Task: estimate the rVV10 result for triclinic Au1 Ga1 Se2 (space group No. 1) (remark: doubtful).
Answer: effective mass of electrons 0.36 m_0

Task: estimate the mBJ result for rhombohedral Al1 B2 Ga1 N4 (space group No. 160).
Answer: effective mass of electrons 0.45 m_0

Q: What does DFT (LDA) give for tetragonal B2 Ge1 Se4 (space group No. 97)?
A: The effective mass of electrons is 0.20 m_0.

Q: What does MGGAC give for trigonal B3 Ga1 N4 (space group No. 156) (remark: doubtful)?
A: The effective mass of electrons is 1.37 m_0.